Computed values

tellurium(IV) iodide (space group I41/amd) (uniaxial [001] strain of +0.75%) was studied in PBE0@PBE, where its theoretical band gap equals 3.06 eV. Within DFT-LDA, Co4P4Se3S (space group R3) ((11-20) plane strained biaxially by +3%) is found to have a theoretical band gap of 0.62 eV. TiTa2SnS8 (space group P2/m) was studied in r2SCAN+D3(BJ)-ATM, where its theoretical band gap equals 0.00 eV. Within DFT (PBEsol), In5SnAsP2Te (space group P1) is found to have a theoretical band gap of 0.00 eV.